Calculated properties

rev-vdW-DF2 run on a-Si3N4 with 4.3 NH2 sites/nm² and 4.3 NH sites/nm², band of the Si-N stretch of NH2 bonded to Si (3 modes per cell) at the reacting site before the step N-H* + Hf(NMe2)4 → N-Hf(NMe2)3* + HNMe2, 1.2 nm² cell (remark: such values missed their lab check in r2SCAN+rVV10; one small patch, and a learned potential made the glass) finished: intensity-weighted ⟨ν̃_harm⟩ = 802 cm-1
r2SCAN with HSE06 band edges + a hydrogenic model with r2SCAN's band mass run on wurtzite indium(III) nitride, Si(N) (remark: an unsure finite-size correction; this method missed its lab check) finished: (2+/+) CTL above the VBM = 0.66 eV, (2+/+) CTL below the CBM = 0.02 eV, (+/0) CTL above the VBM = 0.67 eV, (+/0) CTL below the CBM = 0.01 eV
r2SCAN+rVV10 run on clean InP(110), etch step (*P)2(*PH)InCl → the surface without it + InCl(g) (InCl leaving; once the site has reacted with 1 HCl), 1.47 nm² cell finished: zero-point correction to the reaction energy to the separated products = -0.06 eV
r2SCAN+rVV10 run on amorphous phase of Ga2O3, one N2 molecule, at one cell's lowest site, centred 2.19 Å from the nearest atom of the undisturbed glass, closest contact N to O 2.51 Å, at rest (remark: a learned potential made the glass; bonds of the glass change) finished: Bader charge q_mol of the molecule = -0.07 e, molecular bond length = 1.112 Å, max. glass-atom displacement = 0.48 Å, distortion energy of the glass matrix = 0.39 eV, residual strain energy after gas removal = 0.04 eV
DD-PBE0 on HSE06 geometries run on h-boron nitride, Mg(B)–V(N) pair, at the measured lattice, charge -1, spin 1/2, about Cs symmetry, nucleus: N with 3 B at 1.44 to 1.45 Å, 3.48 Å from the atom with the most spin, mean of 2 alike finished: isotropic ¹⁴N hfcc = 2.74 MHz, nitrogen-14 anisotropic hyperfine parameter (A∥ − a)/2 = 0.59 MHz, ¹⁴N nuclear quadrupole coupling constant = -0.16 MHz, net unpaired spin inside the atomic Voronoi polyhedron = 0.015 electrons
HSE06 hybrid DFT run on cubic Sc2O3 in Ia-3, Mg on Sc's site next to a vacancy of O, in its lowest form at each charge (remark: the supercell may bias an open shell's anisotropy; not checked against measurements) finished: lowest principal elastic dipole moment at charge 0 (positive sign: defect expands the lattice) = -2.8 eV, median of the three elastic dipole tensor eigenvalues for the defect with charge 0 (positive when the crystal tends to expand) = -1.6 eV, maximum eigenvalue of the elastic dipole tensor Pij for q = 0 (positive = expansive) = -0.2 eV
transition-state theory on ωB97M-V//r2SCAN+rVV10 with a CCSD(T) cluster correction run on Ge(111) with each top-layer Ge atom bearing one H, reaction Ge-H* + InMe3 → Ge-InMe2* + CH4 (ligand exchange on a hydrogen-ended surface), 1.25 nm² cell (remark: not checked against measurements) finished: log10 of the rate coefficient in s⁻¹ for crossing the barrier out of the adsorbed state at 300 °C = 2.2, log10 of the rate coefficient in s⁻¹ for crossing the barrier out of the adsorbed state at 400 °C = 3.6
LC-ωPBE-D3(BJ)/SMD//B3LYP-D4 run on Ge-O bond breaking by H3PO4(aq) in GeO2 modeled as a GeCl(OH)2-OGeH3 cluster, 3 further explicit waters, etchant at 1 mol/L, associative path (remark: this method missed its lab check; the change with temperature is unreliable) finished: log10 of the reaction rate per bond in 1/s from the Eyring equation at 80 °C with 1 M etchant = 6.9, log10 of the reaction rate per bond in 1/s from the Eyring equation at 160 °C with 1 M etchant = 6.0
rev-vdW-DF2 run on the reaction Ru(tmm)(CO)3* → Ru(CO)3* + tmm* on Ru(10-15) precovered with 8.9 O per nm², 1.69 nm² cell, tmm: trimethylenemethane (remark: this method missed its lab check on clean surfaces' barriers; the layer has a lower arrangement that the search missed; the layer rearranges into a higher form than its reference, and a lower one may exist; the search may have missed a lower arrangement of the layer; the clean surface's value is doubtful) finished: ETS(covered) − ETS(clean), both relative to the gas phase = 2.75 eV
PBEsol on r2SCAN geometries run on Ru2Al3 in I4/mmm, Mo(Ru), rich limits set by the pure elements or spontaneous vacancies, ignoring other compounds (remark: not checked against measurements) finished: Mo impurity formation energy in the Ru-rich limit, referenced to bulk Mo = 1.90 eV, Mo impurity formation energy in the Al-rich limit, referenced to bulk Mo = 0.22 eV
HSE06 hybrid DFT run on monoclinic zirconium oxide, Te(O), charge -1, spin 1/2, on the O site with 3 Zr at a mean 2.09 Å, about C1 symmetry, nucleus: O with 4 Zr at 2.14 to 2.23 Å, 2.14 Å from the atom with the most spin finished: principal component of A(¹⁷O) with the smallest absolute value = 3.83 MHz, intermediate-magnitude principal value of the ¹⁷O hyperfine tensor = -4.61 MHz, principal component of A(¹⁷O) with the largest absolute value = 5.97 MHz, core-polarisation term of the isotropic ¹⁷O HFCC = 0.65 MHz
RPBE-D3(0) on r2SCAN+rVV10 geometries run on one N atom on free-standing monolayer h-BN with a divacancy (remark: barely checked against measurements) finished: adsorption energy E_ads at the most favourable site (referenced to the free atom, positive means bound) = 5.95 eV, energy relative to ½ N2, at its deepest site = -0.92 eV, energy relative to an adatom on the pristine sheet, at its deepest site = -5.54 eV
r2SCAN molecular dynamics run on SiO2(101) (α-cristobalite), 4.9 nm⁻² single silanols + 2.5 nm⁻² added HCl, one impact of a neutral 50 eV Ar atom, incident along the normal, on a line that passes 1.64 Å from O 0.3 Å below the top and 1.97 Å from H at the top, slab at 0 K, depths below the host's highest atom, negative above it (remark: one trajectory, not a mean) finished: potential energy gain after 437.8 fs = 16.91 eV
HSE06 + Boltzmann transport with a constant relaxation time run on Li2Sn5 in P4/mbm, r2SCAN structure (remark: the same calculation in r2SCAN missed its lab check on Hall coefficients for a constant mean free path; a component's sign depends on the scattering that is assumed) finished: 295 K ordinary Hall coeff. (low field, B along a, − for electrons, + for holes) = 0.274 ×10⁻¹⁰ m³/C, low-field ordinary Hall coeff. (295 K, B ∥ c, n-type negative) = 0.468 ×10⁻¹⁰ m³/C, ordinary Hall coefficient R0 in the weak-field limit at 295 K, averaged over directions (negative for electron-like carriers) = 0.339 ×10⁻¹⁰ m³/C
rev-vdW-DF2 run on a 3-atom Mn cluster on bare Si(100), with buckled dimers (p(2×2)), unreacted with the surface (remark: the same calculation in r2SCAN+rVV10 missed its lab check; an atom lies within the surface; may include a change of the surface itself; the heaped form may be barely stable, or a saddle; the flat form isn't level) finished: energy difference between heaped or upright and flat-lying structures (former minus latter) = 0.50 eV
r2SCAN+rVV10 run on an SnS-type monolayer of Ge2SSe (Ge and S above, Ge and Se below), in a form with no polar shift, on its own relaxed lattice (remark: not checked against measurements; the gap closes away from the polar form, so it's sensitive to the k-mesh) finished: total-energy difference E − E(polar) = 209.12 meV per 4-atom cell
PBEsol ΔSCF on r2SCAN geometries run on baddeleyite-type hafnium dioxide, Ba(Hf)–F(i) pair, charge -3, on the O site with 3 Hf at 2.04 to 2.14 Å, atom: F with 3 Hf at 2.19 to 2.59 Å, 7 O at 2.32 to 2.81 Å and 1 Ba at 2.54 Å, part of the defect (remark: such values missed their lab check, which had only other elements) finished: F 1s core-level binding energy shift relative to substitutional F on the O site in charge state +1 = -2.14 eV
r2SCAN+rVV10//rev-vdW-DF2 run on Si2Cl6/CoSi(100) (Co/Si termination, acac precoverage 2.6 × 10¹⁴ cm⁻²), 1.56 nm² cell, acac: acetylacetonate (remark: the slab's lower magnetic state isn't used; a rough estimate, and no saddle) finished: energy required to push the molecule through the adsorbed layer, relative to the gas = 1.61 eV
DFT (PBEsol) run on Zr hopping along the Ir/TiN coincidence interface (Ir(111) ∥ TiN(111), Ti-terminated), matched at 16:13 surface cells, rotated by 13.9°, TiN strained by 0.8% and 0.8% (remark: the same calculation in r2SCAN missed its lab check; an idealized interface; metastable, as the host can rebuild around the defect) finished: substitutional zirconium–iridium vacancy pair energy relative to the most stable zirconium state there = 1.19 eV
r2SCAN with HSE06 band edges run on α-quartz germanium oxide, Cd(Ge) (remark: a further charge may be stable) finished: lowest stable charge state q = -2 e
HSE06 on r2SCAN geometries run on a-InGaZnO (In:Ga:Zn = 1:3:6), Ga atom (bonded to 5 O; 2.37 Å from the defect) at interstitial H (charge +1; as a hydroxyl; nearest metals Ga at 2.4 Å, Ga at 2.5 Å, Zn at 2.6 Å, Zn at 2.7 Å and Ga at 2.9 Å) (remark: such values missed their lab check; a learned potential made the glass) finished: C_Q(⁷¹Ga) = -15.8 MHz
r2SCAN+rVV10 run on (111)-oriented CoSi2 with a bare surface ending in the atomic planes Si, Co, Si, surface Si atom (bonded to 3 Co and 3 Si, and to W of the adsorbate; level with the adsorbate-free surface's top heavy atom) beside reacted WCl6 (split into Cl5W (on Co and Si) and Cl (on Si)), coverage 0.91 per nm² (remark: other products may be lower) finished: shortest Si–Co bond = 2.23 Å, maximum Si–Co bond length = 2.24 Å, shortest Si–Si bond length = 2.58 Å, maximum Si–Si bond length = 2.61 Å, interatomic distance of the Si-W bond (substrate to adsorbate) = 2.97 Å
spin-polarized r2SCAN+rVV10 on geometries relaxed without spin run on a shorted capacitor of wurtzite Al0.67Sc0.33N (0001) between Pd(110) electrodes, 8 cation planes thick, ordered alloy with zigzag chains of the rarer cation, fcc Pd strained to fit the film, abrupt single-domain model (remark: the same calculation in r2SCAN+rVV10 missed its lab check; the electrode is strained by up to 5.6%; an electrode reconstructed; includes any change in the interface's bonding) finished: n-type SBH difference between polarization states (away from minus toward the electrode) = 0.79 eV
r2SCAN ΔSCF on HSE06 geometries run on SiO2 on the polar faces of GaN, Si atom (bonded to 3 O at 1.58 to 1.60 Å and 1 H at 1.60 Å; bonded to the added H; 1.9 Å into the amorphous SiO2 from the interface at the Ga face (0001) of GaN) at an O vacancy with added H (charge +1; 0.9 Å into the amorphous SiO2 from the interface at the Ga face (0001) of GaN) in a stack (remark: atoms' shifts narrowly missed their lab check; one small model of the interface; the frozen core made Si's shifts 12% too large in test molecules) finished: Si 2p core-level shift relative to the same atom in the defect-free structure = 0.71 eV